Simulation summary

crystal & symmetry & system & theory & volume [Å³ per atom] \\
\hline
PtNiPdSi$_{2}$ & #26 & +2.4% isotropic strain within the (100) plane & r2SCAN meta-GGA & 13.5 \\